DFT results

gas-phase reaction Ga(NMe2)(OiPr)2 → Ga(OiPr)2 + NMe2 by a collision-limit estimate on PBE0-D3(BJ) (remark: not checked against measurements) => log10 of an upper bound on the high-pressure rate constant in s⁻¹ (200 °C) -12.1, log10 of an upper bound on the high-pressure rate constant in s⁻¹ (300 °C) -6.6, log10 of an upper bound on the high-pressure rate constant in s⁻¹ (400 °C) -2.8
OH-covered Cu<sub>2</sub>O(100) (5.6 bridging OH per nm²), a model for native Cu oxide, reaction HfCl4 → HfCl3* + Cl* at a full inhibitor layer of butanethiol (bound by BuSH + OH* → C4H9S* + H2O; 5.6 per nm²), 10 Pa gas pressure, 1.43 nm² cell by transition-state theory on optB88-vdW//r2SCAN+rVV10 (remark: not checked against measurements; from a constrained structure, not a true saddle; the final products' energy is unknown; with estimated vibrations) => log10 of the net rate per site in s⁻¹, ignoring competing reactions (150 °C) -46.3, log10 of the net rate per site in s⁻¹, ignoring competing reactions (250 °C) -37.5, log10 of the net rate per site in s⁻¹, ignoring competing reactions (350 °C) -31.5
otherwise clean Ge(001)-2×1, strained by +1.5% in its plane, reaction SiH2* → SiH* + H* (decomposition of an adsorbed fragment; the group's H moves to a surface Ge atom that is bonded to its site) bridging neighbouring atoms of two dimers in one row (Ge and Ge), 2.64 nm² cell by RPBE//r2SCAN+rVV10 (remark: not checked against measurements) => reaction energy (to the product, at the best site found) -0.38 eV
a-SiO<sub>2</sub> with a surface OH coverage of 4.1 per nm², reaction O-H* + HfCp(NMe2)3 → O-Hf(C5H5)(NMe2)2* + HNMe2 (HfCp(NMe2)3 = (cyclopentadienyl)tris(dimethylamido)hafnium) at a full inhibitor layer of butanoic acid (bound by nPrCOOH + OH* → C4H7O2* + H2O; 3.4 per nm²), less one molecule per cell,, surface cell area 1.45 nm² by rev-vdW-DF2//r2SCAN+rVV10 (remark: not checked against measurements; one patch of a glass that a learned potential made; the separated products may be too high; the slab has a lower form) => reaction energy (from the separated reactants to the separated products) -1.54 eV
acid dissociation [AlCl(H2O)5]²⁺ ⇌ [AlCl(OH)(H2O)4]⁺ + H⁺ in water by ωB97M-V/SMD//B3LYP-D4 with 12 explicit outer waters plus a DLPNO-CCSD(T) correction found without them (remark: the same calculation in ωB97M-V/SMD missed its lab check; the method's mean absolute error on like measurements is 1.9 log units) => pKa at 25 °C 5.2
surface reaction CH<sub>3</sub>C(CH<sub>3</sub>)N_ads → CH<sub>3</sub>C(CH<sub>2</sub>)N_ads + H_ads on NiSi(111), Ni/Si termination by optB88-vdW//rev-vdW-DF2 (remark: the same calculation in rev-vdW-DF2 missed its lab check) => activation barrier from the adsorbed reactant 0.94 eV
amorphous InGaZnO_x (In/Ga/Zn molar ratio 2/1/2), In atom (bonded to 5 O at 2.08 to 2.28 Å), pristine structure from quench run 2 by HSE06 on r2SCAN geometries (remark: such values missed their lab check, which had only other elements; a learned potential made the glass) => quadrupole coupling C_Q of ¹¹⁵In -245 MHz
gas-phase dissociative ionization e⁻ + GaH(OMe)2 → Ga(OMe)2⁺ + H + 2 e⁻ by PBE0-D3(BJ)//ωB97X-D3(BJ) (remark: not checked against measurements) => thermochemical threshold energy at 0 K 10.66 eV
the reaction Rh(hfac)(CO)2(g) → Rh(s) + 15/4 C(s) + 5/4 CF4(g) + 2 CO2(g) + HF(g), hfac: hexafluoroacetylacetonate by r2SCAN+rVV10//rev-vdW-DF2 (remark: this method missed its lab check, putting depositions too far uphill) => electronic reaction energy -3.26 eV, reaction free energy with each gas at 1 bar (200 °C) -5.31 eV, reaction free energy with each gas at 1 bar (300 °C) -5.71 eV, reaction free energy with each gas at 1 bar (400 °C) -6.10 eV
In<sub>4</sub>NiCa (Cmcm), at the r2SCAN equilibrium geometry, lattice constants ordered a < c < b by r2SCAN with spin–orbit coupling + Boltzmann transport with a constant relaxation time (remark: the same calculation in r2SCAN missed its lab check on Hall coefficients for a constant mean free path) => ordinary weak-field Hall coefficient at 295 K (negative if electron-like) (field along a) 0.059 ×10⁻¹⁰ m³/C, ordinary weak-field Hall coefficient at 295 K (negative if electron-like) (field along b) 0.797 ×10⁻¹⁰ m³/C, ordinary weak-field Hall coefficient at 295 K (negative if electron-like) (field along c) 2.49 ×10⁻¹⁰ m³/C, ordinary weak-field Hall coefficient at 295 K (negative if electron-like) (averaged over directions) 1.11 ×10⁻¹⁰ m³/C
S substituting for Ni at the Σ5 (210)[001] symmetric tilt grain boundary in CsCl-type NiAl, 1.36 solute atoms per nm² by GGA-PBEsol (remark: not checked against measurements) => segregation energy from the same sort of site in bulk NiAl (negative if bound) (most stable site) -1.33 eV
isolated neutral N–Ar atom pair, lowest electronic state found, head-on collision, vs. center-of-mass energy by scalar-relativistic ωB97M-V (remark: not checked against measurements) => distance of closest approach (at 1 eV) 2.145 Å, distance of closest approach (at 3 eV) 1.741 Å, distance of closest approach (at 10 eV) 1.207 Å, distance of closest approach (at 30 eV) 0.972 Å, distance of closest approach (at 100 eV) 0.748 Å, distance of closest approach (at 300 eV) 0.536 Å
hydrogenated amorphous carbon with 36 atomic percent hydrogen (simulated as C<sub>96</sub>H<sub>54</sub>), one CO molecule, at the bottleneck of one simulation cell, centered 1.78 Å from the nearest atom of the unperturbed glass, shortest guest–host contact C···H 1.85 Å by r2SCAN+rVV10 (remark: not checked against measurements; the glass is a bond-switching model; for the intact gas, which may also react with the glass; a lower path may be missing) => barrier to permeation (highest point of the easiest path through the glass, relative to the free gas) 1.04 eV, barrier to diffusion (highest point of the easiest path through the glass, relative to the lowest site) 1.42 eV, zero-point correction to the barrier to permeation 0.06 eV
the reaction cyclo[CH(SiCl)CHCHCHCH]* → (Cp)* + SiCl* on Si-terminated hexagonal MoSi2(10-11) by harmonic transition-state theory on RPBE//rev-vdW-DF2 => log10 of the forward rate constant in s⁻¹ (200 °C) 5.1, log10 of the forward rate constant in s⁻¹ (300 °C) 6.6, log10 of the forward rate constant in s⁻¹ (400 °C) 7.6, log10 of the backward rate constant in s⁻¹ (300 °C, per site at unit coverages) 6.5
polar orthorhombic hafnium dioxide (Pca2<sub>1</sub>), Al substituting for Hf paired with N substituting for O (Al<sub>Hf</sub>–N<sub>O</sub>), energetically preferred configuration in each charge state by HSE (remark: the supercell may bias an open shell's anisotropy; not checked against measurements) => change in formation energy at a hydrostatic volume change of -1.5% (charge +3, Fermi level at the valence band top) 42 meV, change in formation energy at a hydrostatic volume change of +1.5% (charge +3, Fermi level at the valence band top) -67 meV, change in formation energy at -2% biaxial strain in the (001) plane (charge +3, Fermi level at the valence band top) 144 meV, change in formation energy at +2% biaxial strain in the (001) plane (charge +3, Fermi level at the valence band top) -224 meV, change in formation energy at -1% strain under uniaxial stress along [100] (charge +3, Fermi level at the valence band top) 60 meV, change in formation energy at +1% strain under uniaxial stress along [100] (charge +3, Fermi level at the valence band top) -64 meV
polar o-ZrO<sub>2</sub> with 6.25% of the cations replaced by Y and 1.56% of the O sites left vacant as compensation, biaxially strained (+2%) (001) film, single Zr<sub>30</sub>Y<sub>2</sub>O<sub>63</sub> SQS, coherent polarization reversal, O-crossing path through Pbcm (cation planes traversed) by HSE06 on r2SCAN+rVV10 geometries (remark: not checked against measurements) => switching barrier 179.3 meV per formula unit